Within RPBE, diffusion of the pair of substitutional Cu and a vacancy on Ta sites along the (0001) twin boundary in WC-type TaN (remark: not checked against measurements; not relaxed in its magnetic state) is found to have a migration barrier along the easiest direction, referenced to bulk of -0.05 eV and a migration barrier in the easiest direction minus the bulk's, plus the segregation energy of -1.40 eV.

Within DD-r2SCAN, Ge on La's site in hexagonal La2O3 (P-3m1) (net spin 1 μB at charge 0 and 0 μB at charge -1, in a metastable form at charge 0) (remark: one charge is never the lowest (negative U); the host also self-traps holes; such barriers missed their lab check, and real ones can be far lower) is found to have a classical barrier for hole capture at charge state -1 (configuration-coordinate diagram) of 0.71 eV and a Marcus barrier height for hole trapping at the defect with charge -1 of 0.48 eV.

An O atom (bonded to 1 H at 0.98 Å, 1 Si at 1.82 Å and 1 Hf at 2.20 Å; bonded to the added H; 0.6 Å into the amorphous SiO2 from the interface) at an O vacancy with added H (charge +3; 1.4 Å into the amorphous SiO2 from the interface) in a stack of (100)-oriented orthorhombic Hf0.5Zr0.5O2 on amorphous SiO2 was studied in HSE06 ΔSCF (remark: atoms' shifts narrowly missed their lab check; one small model of the interface; the alloy is an ordered stand-in; includes a wider rearrangement of the stack; atoms move off their sites; the passivant doesn't stay bonded at the defect), where its ΔBE (O 1s, same atom, with defect minus without) equals 2.15 eV.

the dissociation of CH2* into CH* and H* on the Si-terminated TaSi2(10-12) surface precovered with 15.7 Si atoms/nm² (slab area 1.53 × 10⁻¹⁴ cm² per cell) was studied in RPBE//rev-vdW-DF2 (remark: the layer has a lower arrangement that the search missed; the barrier may be too high, as the path starts above the reactants' lowest state; the surface itself rearranges; the layer is metastable; only an estimate, as no saddle converged), where its activation energy (E_a) relative to the adsorbed reactant state equals 1.87 eV and its difference in gas-referenced transition-state energy between the covered and clean surfaces (covered − clean) equals 0.43 eV.

Sb replacing N (SbN) in aluminum nitride (total magnetic moment 1 μB for q = +5 and 0 μB for q = +4, metastable configuration at q = +4) was studied in DD-r2SCAN (remark: one charge is never the lowest (negative U); the spin is unsure; an unsure charge correction; such values missed their lab check), where its Franck–Condon shift d_FC in charge state +5, from the geometry of charge state +4 equals 1.29 eV and its Franck–Condon shift d_FC in charge state +4, from the geometry of charge state +5 equals 1.27 eV.

Those unreacted N-H bonds that were held in place (14 per cell) around the step N-H* + SiMe3(NMe2) → N-SiMe3* + HNMe2 on β-Si3N4(10-10) with NH2 and NH coverages of 4.5 and 4.5 nm⁻² (computational cell 1.3 nm² in area) was studied in finite-field PBEsol (remark: not checked against measurements; the product may have lower forms; each bond is taken as a local mode), where its total IR int. of their str. modes (after step, out-of-plane E-field) equals 32 km/mol.

Within PBEsol on HSE06 geometries, a complex of a vacancy on the O sublattice and Al replacing Si (VO–AlSi) in tetragonal zirconium silicate (I41/amd, tetragonal) (charge +2, spin 1/2, about C1 symmetry, nucleus: Zr with 8 O at 2.13 to 2.32 Å, 4.73 Å from the atom with the most spin) (remark: the isotropic part lacks core polarization) is found to have a Zr-91 spin-dipolar hyperfine constant A_dip (A∥ = A_iso + 2A_dip) of -0.64 MHz.

Within HSE06, a complex of C in an interstitial position and a substitutional Sn atom (C(i)–Sn(Si)) in silicon (spin-polarized, total moment 1 μB at charge state +1 and 0 μB at charge state 0) (remark: from an extrapolated curve; such barriers missed their lab check, and real ones can be far lower) is found to have a ΔE_b for electron capture, q = +1 (classical, from potential energy curves along the configuration coordinate) of 1.28 eV.

a Si dangling bond back-bonded to three Si atoms near the Al2O3/Si(001) interface (0.9 Å into the Si from interface 1, the upper (001) face of Si against Al2O3, total charge 0, reaction: Si-H + NH3 → Si-NH2 + H2) was studied in HISS + transition-state theory with a kT/h prefactor (remark: one path at one site in one model; an end point may not be fully relaxed; more than one step, with one saddle converged; not checked against measurements), where its zero-point-corrected log10 of the reverse reaction rate in s⁻¹ at 125 °C equals -7.4 and its zero-point-corrected log10 of the reverse reaction rate in s⁻¹ at 400 °C equals 1.1.

Mn_4 on single-layer MoTe2 (minimum-energy configuration found, non-reacted with the surface) was studied in rev-vdW-DF2 (remark: the same calculation in r2SCAN+rVV10 missed its lab check; rests on an intact structure that is metastable against reacting with the surface), where its cohesive energy per atom of the adsorbed cluster, including its bonding to the surface, vs. free atoms (positive = bound) equals 1.62 eV.

An ordered monolayer of the thiol C12H23F3S (R-SH → RS* + ½ H2, R = 12,12,12-trifluorododecyl) on unmodified tantalum (110) (packing density 3.72 molecules/nm², 2 per supercell) was studied in rev-vdW-DF2, where its number of gauche torsions along the tails, N_g equals 0 per cell, its average number of bonds formed with the substrate equals 4 per molecule and its mean bond length between adsorbate S and surface Ta equals 2.59 Å.

non-crystalline Ta72Al18N10 (melt-and-quench method) was studied in r2SCAN on PBEsol geometries (remark: a learned potential made the glass), where its density of states at the Fermi level equals 0.58 states/(eV atom).

Within PBEsol on rescaled r2SCAN geometries, diffusion of interstitial I in cubic trinickel silicide (Pm-3m, cubic) (stable configuration: substitutional I on the Si sublattice plus the ejected Si atom) (remark: not checked against measurements; the lowest interstitial has a host atom off its site, which may take a high barrier to reach; the whole cell distorts with the interstitial, so it may depend much on the cell's size; the small cell strains the interstitial, raising its energy; the small cell strains the saddle, raising its energy; a lower path may have been missed; reaching this path from the most stable site may cost more) is found to have a migration barrier for 3D diffusion without ZPE correction of 2.00 eV and a migration energy E_m for three-dimensional diffusion including r2SCAN ZPE of 1.99 eV.

the half-reaction [Sn(C6H6O7)(OH)2(H2O)2](aq) + 2 e⁻ ⇌ [Sn(C6H4O7)(H2O)]²⁻(aq) + 3 H2O (ligand, in any protonation state: citrate) was studied in r2SCAN-D4/SMD//B3LYP-D4 with no outer waters and a literature proton hydration energy (remark: the same calculation in ωB97M-V/SMD missed its lab check; the method's mean absolute error on like measurements is 0.26 V), where its standard electrode potential vs SHE equals 0.01 V.

A C atom (in C10H14InO4; bonded to O and 2 C; one of 4 alike) of the adsorbed product of the step O-H* + In(acac)3 → O-In(acac)2* + Hacac on hydroxylated wurtzite ZnO(0001), with 5.6 bridging OH per nm² (coverage 0.92 per nm²) was studied in PBEsol ΔSCF on r2SCAN+rVV10 geometries (remark: not checked against measurements; the slab has an unscreened polarization field; the product may have lower forms; less sure, as electrons probably drifted into a level that the hole pulls down), where its core-level C 1s binding-energy shift (relative to C bonded to O and 2 C in gaseous In(acac)3) equals -1.77 eV.

Ge on Zn's site in zinc-blende ZnSe (F-43m) (charge 0) was studied in r²SCAN, where its q_Bader(Se) averaged over 4 atoms 2.7 Å from the defect center equals -0.80 e, its q_Bader(Zn) averaged over 11 atoms 4.1 Å from the defect center equals 0.81 e and its q_Bader(Se) averaged over 4 atoms 4.7 Å from the defect center equals -0.81 e.

Co in an interstitial position (Co(i)) in tetragonal MgZnSe2 (P-4m2, tetragonal) (ordered phase of the alloy) was studied in DD-RSH-CAM (remark: a lower state may be missing; less sure for a partly filled d or f shell; this method missed its lab check), where its charge-state transition level (2+/+) referenced to the VBM equals 2.38 eV and its charge-state transition level (2+/+) under the CBM equals 1.37 eV.

the aqueous reaction ZrF3-OSi(OH)3 + HCl (Zr–O cleavage, Zr silicate cluster model) (reactants plus 3 explicit H2O, preformed etchant complex conc. 1 M, incoming group attaches to the metal first) was studied in LC-ωPBE-D3(BJ)/SMD//B3LYP-D4 (remark: this method missed its lab check; the change with temperature is unreliable; the metal has fewer neighbors than in many solids, so may react far more easily than its film; the metal may hold too few waters; ωB97M-V's barriers on metals are below measured ones; forms with a further bridge, which can be much lower, were left out), where its common logarithm of the transition-state theory (TST) rate per bond per second with 1 molar pre-associated etchant at 80 °C equals 6.4.

Within HSE06, an N vacancy near the interface of SiO2 deposited on the polar faces of Al0.25Ga0.75N (3.9 Å into the Al0.25Ga0.75N from interface 1, the metal face, (0001), of Al0.25Ga0.75N against SiO2, at a site bonded to 2 Al + 2 Ga) (remark: one site in one model) is found to have a net spin moment, q = +2 of 1 μ_B, a shortest Al-Ga distance across the vacancy in charge state +2 of 3.49 Å and a Hirshfeld spin population of the most spin-polarized atom, Ga, charge state +2 of 0.17 μ_B.

Within RPBE, Si transport along the symmetric Σ13 (431)[-111] tilt grain boundary in bcc Mo (remark: the same calculation in r2SCAN missed its lab check) is found to have a Q ∥ [-111] (incl. any defect formation) of 1.64 eV, a Q ∥ [2-57] (incl. any defect formation) of 2.79 eV, a change in diffusion activation energy from bulk to boundary (direction of lowest activation energy) of -2.15 eV and an effective boundary activation energy with segregation, Q_gb + E_seg, minus the bulk activation energy (lowest-Q direction) of -2.85 eV.

An O atom (in a molecule with no bond to the surface; bonded to C and Si; one of 3 alike) of intact adsorbed Si(nPr)(OMe)3 on trimethylsilylated α-cristobalite SiO2(101) (2.4 OSiMe3/nm², 2.4 OH/nm²) (coverage 0.61 × 10¹⁴ cm⁻²) was studied in PBEsol ΔSCF on r2SCAN+rVV10 geometries (remark: not checked against measurements; one of several forms of this termination), where its core-level O 1s binding-energy shift (relative to O bonded to C and Si in gaseous Si(nPr)(OMe)3) equals -0.46 eV.

F in an interstitial position (F(i)) in c-indium oxide (charge -1, C3 symmetry, local vibrational mode: the 2nd highest of 2, mostly of atoms other than the defect's F, 2-fold degenerate, in a phonon gap) was studied in r²SCAN (remark: less sure, as it changed much in a smaller cell; may lie within the host's longitudinal optical band), where its fraction of the mode's kinetic energy localized on the defect's F atom equals 0.08, its fraction of the mode's kinetic energy on an O atom 2.45 Å from the defect's F (largest fraction among 3 such atoms) equals 0.05, its mode kinetic energy fraction on O at 2.45 Å from the defect F atom (2nd highest value among 3 such neighbors) equals 0.05, its proportion of the vibrational mode's kinetic energy carried by an O neighbour 2.45 Å away from the F of the defect (3rd greatest share of 3 such neighbours) equals 0.05, its fraction of the mode's kinetic energy on an In atom 2.23 Å from the defect's F (largest fraction among 3 such atoms) equals 0.03 and its mode kinetic energy fraction on In at 2.23 Å from the defect F atom (2nd highest value among 3 such neighbors) equals 0.03.

An O atom (bonded to 2 In and 2 Zn; 3.10 Å from the defect) at an O vacancy holding two H (charge 0; as two H on metals; the missing O was bonded to 3 In and 1 Zn; nearest metals In at 2.1 Å, In at 2.1 Å, Zn at 2.3 Å, In at 2.5 Å and Zn at 2.9 Å) in amorphous 3:1:1 indium-gallium-zinc oxide was studied in LAK on r2SCAN geometries (remark: such values missed their lab check; a learned potential made the glass), where its ¹⁷O quadrupole coupling constant (C_Q) equals -2.42 MHz.

Ba on Hf's site next to Ta on Hf's site in monoclinic HfO2 (P21/c) (charge -2, spin 1/2, about C1 symmetry, nucleus: Hf with 7 O at 2.05 to 2.25 Å, 3.49 Å from the atom with the most spin) was studied in HSE06 (remark: hardly checked against measurements for such a metal; the isotropic part lacks core polarization), where its A_iso(¹⁷⁷Hf) equals 6.78 MHz and its ¹⁷⁷Hf dipolar HFC A_dip (A∥ = A_iso + 2A_dip) equals -0.26 MHz.

Within r2SCAN on HSE06 geometries, a complex of a vacancy on the Ga sublattice and Hf replacing Ga (VGa–HfGa) in monoclinic gallium oxide (charge -1, spin 1/2, on the Ga site with 4 O at a mean 1.84 Å and the Ga site with 4 O at a mean 1.84 Å, about Cs symmetry, nucleus: O with 2 Ga at 1.98 to 1.99 Å, with the most spin) (remark: this charge is never the stable one; in a test radical the isotropic part was over 25% off the all-electron value) is found to have a ¹⁷O Fermi contact term of -102 MHz and a ¹⁷O anisotropic HFCC A_aniso (A∥ = A_iso + 2A_aniso) of -131 MHz.

gaseous SiCpH3 (name: (cyclopentadienyl)silane) was studied in binary-encounter-Bethe (BEB) theory on G0W0 levels//ωB97X-D3(BJ) (remark: not checked against measurements), where its electron energy at the ionization cross section maximum equals 68 eV.

Within rev-vdW-DF2 on r2SCAN+rVV10 geometries, the reaction Si-Si + HCl → Si-Cl + H-Si of one molecule with one Si-Si bond in SiOₓ (amorphous, x = 1.5, cell formula Si44O66) (one 2.42 Å bond picked to give a low product, attacked Si with 2 O + 2 Si and leaving Si with 2 O + 2 Si at 102°/111°/117° to the bond) (remark: not checked against measurements; the glass is a bond-switching model) is found to have a reactant complex energy with respect to the isolated molecule and the empty glass of -0.15 eV.

Within transition-state theory on RPBE//r2SCAN+rVV10, the etch step (*C)2(*CH)CH + H(g) → (*C)(*CH)CH2 + *C• (H• breaking the C-C back bond) on diamond(100)-(2×1) surface whose dimer atoms each carry one H (periodic surface cell, 1.01 nm² in area) (remark: r2SCAN+rVV10 missed its lab check on barriers; semilocal DFT tends to lower or remove radicals' barriers) is found to have a base-10 logarithm of the forward rate per unoccupied site in s⁻¹, from the gas at 1 Torr, 25 °C of -24.2, a base-10 logarithm of the forward rate per unoccupied site in s⁻¹, from the gas at 1 Torr, 250 °C of -11.7 and a base-10 logarithm of the forward rate per unoccupied site in s⁻¹, from the gas at 1 Torr, 600 °C of -5.1.

Within PW6B95-D3(BJ)//ωB97X-D3(BJ) (ωB97X-V for some structures), the gas-phase ligand exchange NiCl2 + SiH2Cl2 → NiHCl + SiHCl3 (remark: not checked against measurements) is found to have an enthalpy of the transition state at 298 K relative to the separated reactants for step 1 of 2 on the triplet pathway of 13.1 kJ/mol.

Within ωB97X-D3(BJ), the product complex of the gas-phase abstraction SiH(N(CH3)2)3 + O → SiH(N(CH2)(CH3))(N(CH3)2)2 + OH (spin multiplicity 3) is found to have a C–H distance (bond broken in the reaction) of 2.02 Å, a Mayer bond order of the reaction's scissile C–H bond of 0.17, an O–H distance (bond formed in the reaction) of 1.00 Å and an oxygen-hydrogen bond order from Mayer analysis for the bond that the reaction forms of 0.90.

An O atom (bonded to 2 In and 1 Ga; 3.81 Å from the defect) at an O vacancy holding two H (charge +2; as one H on metal and a hydroxyl; the missing O was bonded to 1 In and 2 Ga; nearest metals Ga at 1.8 Å, In at 2.2 Å, Ga at 2.5 Å, Ga at 3.4 Å and Ga at 3.8 Å) in amorphous 2:3:1 indium-gallium-zinc oxide was studied in r²SCAN (remark: not checked against measurements; a learned potential made the glass; without the cell's charged background, about 0.2 eV higher per unit of positive charge; with the core hole its sign may differ), where its O 1s binding energy shift in the initial-state approximation, relative to the O mean in the pristine film equals -0.24 eV and its O 1s binding energy shift without final-state effects, relative to the same atom in the absence of the defect equals 0.22 eV.

An O atom (bonded to 3 Ga; 2.85 Å from the defect) (the lower in coupling of 2 such) at an O vacancy holding one H (charge +1; as H on metal; the missing O was bonded to 3 Ga; nearest metals Ga at 1.7 Å, Ga at 1.9 Å, Ga at 2.4 Å, Ga at 3.6 Å and Ga at 3.8 Å) in amorphous In-Ga-Zn oxide (In:Ga:Zn = 1:4:1) was studied in r²SCAN (remark: such values missed their lab check; a learned potential made the glass), where its ¹⁷O quadrupole coupling constant (C_Q) equals 3.68 MHz and its EFG asymmetry parameter η equals 0.18.